Simulation summary

formula, space group, system, method, remark, EA [eV], measured
rhombohedral molybdenum(IV) sulfide, -, "2D form, 1 layer thick", PBE+D3(BJ), -, 4.16, MoS2 (P63/mmc): electron affinity = 4 eV
In2PSb, R3m, "(11-20) surface, 4.4 Å film", RPBE, -, 3.22, -
TeCrO6, Pm, "2D form, 1 layer thick", PBE+D3(BJ), doubtful, 6.81, -
(101)-oriented bismuth oxyselenide surface, I4/mmm, slab thickness = 11.1 Å, r2SCAN+D4, -, 3.00, -
(100)-oriented ordered Ge0.5Si0.5O2 surface, Pmn2_1, slab thickness = 8.4 Å, PBE, -, 5.67, -
(110)-oriented silicon dioxide surface, C222_1, slab thickness = 4.3 Å, r²SCAN, -, 2.32, SiO2 (amorphous): electron affinity = 0.9 eV (298 K)
(100)-oriented AlNaGe surface, P4/nmm, slab thickness = 4.2 Å, PBE, -, 3.05, -
(11-20)-oriented AlYN2 surface, P3m1, slab thickness = 3.5 Å, PBE, -, 1.77, -
alpha-Ga2O3, R-3c, "(0001) surface, 4.5 Å film", HSE06@PBE, -, 3.36, Ga2O3 (C2/m): electron affinity = 4 eV (approximate)
(11-20)-oriented ordered In0.2Al0.8Sb surface, R3m, slab thickness = 8.8 Å, LDA, -, 4.26, -
wurtzite GaAs, P63mc, "(11-20) surface, 8.0 Å film", PBEsol, -, 3.83, GaAs (F-43m): electron affinity = 4.07 eV (300 K)
(100)-oriented ZrOSe surface, P4/nmm, slab thickness = 5.5 Å, PBEsol, -, 4.02, -
indium(II) sulfide, P6_3/mmc, "2D form, 2-layer slab", PBE+D3(BJ), -, 4.69, -
(11-20)-oriented SnCdPAs surface, R3m, slab thickness = 8.5 Å, PBEsol, -, 4.55, -
BiSbSeTe2, -, sheet, HSE06, -, 4.45, -
(11-20)-oriented ordered Mg0.75Zn0.25Se surface, R-3m, slab thickness = 3.8 Å, PBEsol, -, 3.55, -
(110)-oriented SnPb4MgS6 surface, P2/m, slab thickness = 10.8 Å, PBEsol, -, 4.07, -
(11-20)-oriented 9R-zinc(II) sulfide surface, -, slab thickness = 5.6 Å, LDA, -, 3.66, ZnS (phase not stated): electron affinity = 3.8 eV
NbLaN2Cl2, R3m, "2D form, 1 layer thick", PBE+D3(BJ), doubtful, 5.30, -
(110)-oriented caesium chloride surface, Pm-3m, slab thickness = 16.8 Å, HSE06@PBE, -, 0.71, -
(100)-oriented Al2GaN2As surface, P2_1, slab thickness = 5.2 Å, PBE+D3(BJ), -, 3.92, -
anhydrite (calcium sulphate), -, "(100) surface, slab thickness = 7.0 Å", LDA, -, 2.14, -
W3Se5S, -, 2D form, SCAN, doubtful, 3.44, -
antimony(III) selenide, Pnma, "2D form, 4-layer slab", PBEsol+D3, -, 4.13, Sb2Se3 (Pnma): electron affinity = 4.15 eV
ordered Hf0.75Zr0.25S2, P-3m1, "2D form, 1 layer thick", revPBE, -, 5.10, -
Ge4H, -, 2D form, PBEsol, -, 4.34, -
(100)-oriented AgLi2Sb surface, Cmcm, slab thickness = 12.1 Å, revPBE+D3(BJ), -, 2.80, -
SnPbTe2, -, "(110) thin film, ≈10-Å-thick layer, film plane {100} in the underlying cubic frame", r²SCAN, -, 3.71, -
GeSi3, P3m1, "(11-20) surface, 7.7 Å film, hydrogen-capped", PBEsol, -, 3.24, -
MgO, Fm-3m, "(110) surface, 9.0 Å film", PBE, -, 2.65, MgO (Fm-3m): electron affinity = 1.2 eV
(010)-oriented Ge2BiSbTe5 surface, Cm, slab thickness = 6.1 Å, LDA, -, 4.00, -
boron monophosphide, -, 2D form, PBE+D4, -, 4.42, -